## amorphous Ga-Zn-O with Ga:Zn = 2:1, O atom (bonded to 1 Ga and 2 Zn; 2.96 Å from the defect) at interstitial H (charge -1; as a hydroxyl; nearest metals Ga at 2.5 Å, Zn at 2.6 Å, Ga at 2.7 Å, Zn at 2.7 Å and Zn at 2.9 Å)
HSE06 on r2SCAN geometries results
remark: such values missed their lab check; a learned potential made the glass; metals trap two of the electrons; includes a lasting rearrangement of the glass
quadrupole coupling C_Q of ¹⁷O: 4.99 MHz

## low-density a-InGaZnO₄ (ρ = 5.24 g/cm³), O atom (bonded to 2 Ga and 1 Zn; 3.48 Å from the defect) at an O vacancy (charge +2; the missing O was bonded to 1 In, 1 Ga and 1 Zn; nearest metals Zn at 1.8 Å, In at 2.3 Å, Ga at 2.5 Å, Ga at 3.5 Å and In at 4.0 Å)
LAK on r2SCAN geometries results
remark: such values missed their lab check; a learned potential made the glass; includes a lasting rearrangement of the glass
quadrupole coupling C_Q of ¹⁷O: 4.95 MHz

## In-Ga-Zn oxide (amorphous, 2:3:1 metal atomic ratio), O atom (bonded to 3 In and 1 Zn; 3.09 Å from the defect) at an O vacancy holding two H (charge +2; as one H on metal and a hydroxyl; the missing O was bonded to 1 In and 2 Ga; nearest metals Ga at 1.9 Å, In at 2.1 Å, Ga at 2.5 Å, In at 3.1 Å and Ga at 3.5 Å)
HSE06 on r2SCAN geometries results
remark: such values missed their lab check; a learned potential made the glass; the sign means little, as η is near 1
quadrupole coupling C_Q of ¹⁷O: 1.65 MHz

## In-Ga-Zn oxide (amorphous, 3:2:1 metal atomic ratio), O atom (bonded to 1 In and 2 Ga; 2.50 Å from the defect) at an O vacancy (charge +2; the missing O was bonded to 1 In and 2 Ga; nearest metals In at 1.9 Å, Ga at 2.2 Å, Ga at 2.7 Å, Ga at 3.4 Å and Ga at 3.5 Å)
r2SCAN results
remark: such values missed their lab check; a learned potential made the glass; includes a lasting rearrangement of the glass
quadrupole coupling C_Q of ¹⁷O: 5.02 MHz
field-gradient asymmetry η: 0.62